RPBE//rev-vdW-DF2 gives HCOOH/Ru(10-15) precovered with dmbd at a density of 1.2 nm⁻² (1.69 nm² cell, dmbd: 2,3-dimethylbutadiene) (remark: the same calculation in rev-vdW-DF2 missed its lab check on clean surfaces; an adsorbed state may be short-lived) an adsorption energy (negative values indicate binding) of -0.48 eV.

r2SCAN on r2SCAN+rVV10 geometries gives a C atom (bonded to 2 H, C and Al; one of 3 alike) of intact adsorbed AlEt3 on silicon (100) surface in the 2×1 reconstruction with one fluorine atom bonded to each dimer atom (adsorbed at an areal density of 0.85/nm²) (remark: at best metastable, as a reacted form is lower) a ground-state QTAIM charge of C of -0.65 e, a Bader charge on C in the core-hole state, including the charge of the hole of -1.33 e, a Bader electrons gained by the adsorbate upon core-hole creation (overestimates the charge transfer) of 0.08 and a spread of the C 1s initial-state shifts across like atoms (highest minus lowest) of 0.40 eV.

r2SCAN-D4/SMD//B3LYP-D4 predicts that cleavage of the Si(OH)2-Si back bond (the Si-Si bond) by aqueous HF and H3O⁺ on an edge of a ten-atom Si cluster capped with H, representing a Si(100) face (explicit solvation by 3 extra waters, 1 molar etchant in preassociated form, associative channel) (remark: this method missed its lab check; the change with temperature is unreliable; a lower path may exist) has a base-10 logarithm of the per-bond Eyring rate in s⁻¹ at 80 °C and a pre-associated etchant concentration of 1 mol L⁻¹ of -1.1.

harmonic transition-state theory on RPBE//rev-vdW-DF2 gives the reaction CH3C(CH3)NCHCHN* → CH3C(CH2)NCHCHN* + H* on Al-terminated NiAl(100) a log10 of the forward rate constant in s⁻¹ at 200 °C of 4.1, a log10 of the forward rate constant in s⁻¹ at 300 °C of 5.7, a log10 of the forward rate constant in s⁻¹ at 400 °C of 6.9 and a log₁₀(k_−1/s⁻¹), reverse step, per site with θ = 1 for each reacting adsorbate, T = 300 °C of 1.3.

harmonic transition-state theory on r2SCAN+rVV10//rev-vdW-DF2 gives the reaction Ir(EtCp)(cod)* + H* → Ir(cod)* + EtCpH* on Ir(211) (EtCpH: 1-ethylcyclopentadiene, cod: 1,5-cyclooctadiene) (remark: the same calculation in rev-vdW-DF2 missed its lab check on barriers; an adsorbate's ring lies on the surface, and has nearly left its metal; the saddle is only one stage's, and another may be higher; the barrier may be far too high, as the path may not begin at the reactant's lowest pose; DFT didn't follow the whole path) a log10(k_f/s⁻¹) at 200 °C, per site at unit coverages of -3.2, a log10(k_f/s⁻¹) at 300 °C, per site at unit coverages of -0.3 and a log10(k_f/s⁻¹) at 400 °C, per site at unit coverages of 1.8.

RPBE at r2SCAN's lattice gives the P_Si–Sc_Si pair in 4H-carborundum (4H polytype, 0 charge state, C1 symmetry) a mean separation of the defect's phosphorus atom from 2 neighbouring carbon atoms of 1.781 Å.

r2SCAN+rVV10 gives Nb5 cluster adsorbed on clean alpha-Al2O3(0001) (most stable structure located, not reacted with the substrate) (remark: this method missed its lab check; the flat form isn't level) a per-atom dissociation energy of the supported cluster into isolated adatoms of 1.64 eV, an energy cost of splitting off one atom as an isolated adatom of 2.30 eV, an energy per atom above the bulk-metal reference of 1.95 eV, an average energy per atom needed to remove all atoms of the cluster from the surface to vacuum as free atoms of 4.81 eV and a splitting energy into 3-atom + 2-atom adsorbed clusters of 2.94 eV.

PBEsol ΔSCF on HSE06 geometries gives a Si atom (bonded to 3 Si at 2.35 to 2.40 Å; 2.1 Å from the defect's centre; 7.6 Å into the Si from the other interface) at a Si vacancy (charge -1; spin moment 1 μB; 7.5 Å into the Si from the interface) in a stack of pseudomorphic Si0.75Ge0.25 layer on the Si(001) substrate (remark: atoms' shifts narrowly missed their lab check; one small model of the interface; includes a move of the unpaired electrons, which photoemission may not show; the frozen core made Si's shifts 12% too large in test molecules; includes this model's interface dipole) a Si 2p core-level shift due to final-state screening, measured from the interior average of the Si0.75Ge0.25 with the defect absent of -0.40 eV.

r2SCAN+rVV10 predicts that an N atom (in C9H24HfN3; bonded to 2 C and Hf, and to Zr of the surface) of the adsorbed product of the step O-H* + Hf(NEtMe)4 → O-Hf(NEtMe)3* + HNEtMe on hydroxylated monoclinic ZrO2(-111), with 2.3 terminal OH, 2.3 bridging OH and 2.3 H2O per nm² (coverage 0.75 per nm²) (remark: the product may have lower forms) has a smallest bonded N–C distance of 1.47 Å, a longest N–C bond length of 1.49 Å, a d_N-Hf of 2.27 Å, a N–Zr(surf) bond length of 2.45 Å and a height above the topmost non-hydrogen atom of the adsorbate-free surface of 0.5 Å.

r2SCAN on HSE06 geometries gives the W_Hf–Y_Hf pair in baddeleyite-type hafnium dioxide (charge 0, spin 1/2, about C1 symmetry, nucleus: O with 1 W at 1.96 Å, 1 Hf at 2.04 Å and 1 Y at 2.19 Å, 1.96 Å from the atom with the most spin) a ¹⁷O NQCC of -2.93 MHz and a spin density integrated over the atom's Voronoi cell of 0.027 electrons.

ωB97X-D3(BJ) predicts that the transition state of the gas-phase ligand exchange BBr3 + Al(CH3)2Cl → BBr2Cl + Al(CH3)2Br (singlet path, step 1 of 2) has a modulus of the imaginary frequency ω‡ of 131 1/cm and a net Hirshfeld charge on the first reactant moiety of 0.12 e.

r2SCAN on HSE06 geometries predicts that substitutional manganese in carbon (space group No. 227) (charge +1, spin 1, about C3v symmetry, nucleus: C with 3 C at 1.51 Å and 1 Mn at 1.77 Å, 1.77 Å from the atom with the most spin, mean of 4 alike) has a spin density integrated over the atom's Voronoi cell of -0.045 electrons.

r2SCAN+rVV10 on rev-vdW-DF2 geometries predicts that an ordered monolayer of the sulfonic acid C4H10O3S (R-SO3H → RSO3* + ½ H2, R = butyl) on pristine Au(111) (remark: this kind of calculation missed its lab check; without the herringbone reconstruction) has a packing density with the lowest energy per molecule among 3.43, 3.92 and 4.58 of 4.58 molecules/nm².

HSE06 on r2SCAN geometries gives an O atom (neighbours Ga at 1.82 Å (which has 4 O), Ga at 1.87 Å (5 O), In at 2.19 Å (5 O); 2.65 Å from the defect) at interstitial H (charge -1; as H on metal; nearest metals In at 1.8 Å, Ga at 2.9 Å, Ga at 3.0 Å, Ga at 3.2 Å and Ga at 3.3 Å) in amorphous indium gallium oxide with an atomic In:Ga ratio of 1:1 (remark: such values missed their lab check; a learned potential made the glass; usually not the lowest form at this charge; the sign means little, as η is near 1) a C_Q(¹⁷O) of 5.83 MHz and an electric field gradient asymmetry parameter of 0.98.

B3LYP-D4/C-PCM gives the Si–N bond-breaking reaction between NH2O⁻ and a cluster mimicking silicon nitride (Si(NH2)3-N(SiH3)2) under aqueous conditions (with 3 extra explicit water molecules and 1 M etchant, via an associative route) (remark: this method missed its lab check; ωB97M-V's Si-N barriers are far below those from measured etch rates) a G(top) − G(bottom) at 25 °C for the two points that set the ωB97M-V barrier of 71.6 kJ mol⁻¹.

r2SCAN ΔSCF on r2SCAN+rVV10 geometries gives a C atom (in C9H17N2Zr; bonded to 3 H and N; one of 4 alike) of the adsorbed product of the step N-H* + ZrCp(NMe2)3 → N-Zr(C5H5)(NMe2)2* + HNMe2 on (NH2 + H)/AlN(10-10) (one Al-NH2 bond per top Al, one N-H bond per top N) (adsorbed at an areal density of 1.08/nm²) (remark: not checked against measurements; the product may have lower forms) a C 1s BE shift vs. C bonded to 3 H and N in ZrCp(NMe2)3(g) of -1.38 eV, an initial-state part of the C 1s shift (relative to C bonded to 3 H and N in gaseous ZrCp(NMe2)3) of -0.56 eV and a ΔE_FS(C 1s) relative to C bonded to 3 H and N in gaseous CpZr(NMe2)3 of -0.82 eV.

PBEsol ΔSCF on r2SCAN geometries gives the N_O–Y_Hf pair in hafnium zirconate (space group Pc, no. 7) (polar orthorhombic phase, Hf and Zr in alternate (001) planes, charge 0, on the O site with 2 Zr at 2.04 to 2.16 Å and 1 Hf at 2.13 Å, atom: Y with 7 O at 2.17 to 3.02 Å and 1 N at 2.40 Å, part of the defect) (remark: such values missed their lab check, which had only other elements) an Y 3d XPS chemical shift vs. Y on the Hf site (q = -1) of 0.15 eV.

r2SCAN+rVV10 gives a surface O atom (bonded to H and 2 Sn; level with the adsorbate-free surface's top heavy atom) beside reacted acetic acid (split into C2H3O2 (on Sn) and H (on O)) on clean rutile SnO2(110) surface (adsorbed at an areal density of 0.78/nm²) (remark: other products may be lower) a d_O-H of 0.96 Å, a smallest bonded O–Sn distance of 2.12 Å and a longest O–Sn bond length of 2.13 Å.

r²SCAN predicts that an isolated Rh atom dissolved in a-SiOₓ of composition x = 1.75 (q = +1, mean over supercells) (remark: the glass is a bond-switching model) has a M_tot at the migration IS of 0.0 μB, a Rh nearest-neighbor distance before migration of 2.16 Å and an elastic strain energy of the glass network at the start of migration of 5.12 eV.

PBEsol at r2SCAN's lattice predicts that the Si_Al–Vac_Al pair in aluminium arsenide (Cs geometry, charge q = 0) (remark: the ground state's spin is unsure) has an average Si–As bond length (4 bonds of the defect Si, 64-site supercell, single k-point) of 2.405 Å.

r2SCAN+rVV10 predicts that the reaction Al-O + H2O → Al-OH + H-O of one molecule with one Al-O bond in a-LaAlO3 (Al–O scission at a site chosen as representative, 1.73 Å bond, target Al bound to 4 O, leaving-group O shared by 2 Al and 2 La at 84°, 118° and 131° to the cleaved bond) (remark: barely checked against measurements; a learned potential made the glass; other bonds change too; probably about 0.2 eV too low, to judge by coupled cluster on molecules; the search is unsure in glasses with a metal; the attacked bond doesn't fully break) has an energy of the activated complex relative to the free gas and the bare glass of 1.03 eV.

rev-vdW-DF2 gives the band of the symmetric N-H stretch of hydrogen-bonded NH2 bonded to Hf and Si (one mode per cell) at the reacting site after the step N-H* + HfI4 → N-HfI3* + HI on (0001) face of beta-Si3N4 carrying 6.0 NH2 sites and 6.0 NH sites per nm² (simulation cell of 1.5 nm²) (remark: the product may have lower forms) a mean length of the bonds involved in the stretch of 1.028 Å.

r²SCAN gives diffusion of the interstitial H in bulk RuAl (remark: this method missed its lab check) a migration activation energy of 0.20 eV.

rev-vdW-DF2 predicts that an ordered monolayer of the carboxylic acid C12H24O2 (R-COOH → RCOO* + H*, R = undecyl, H* on a surface anion) on bare wurtzite ZnO(10-10) (3.98 molecules per nm², 2 per cell) (remark: this kind of calculation missed its lab check; such changes were mostly too negative) has a Φ_coated − Φ_uncoated (step in E_vac at zero band bending) of -0.68 eV.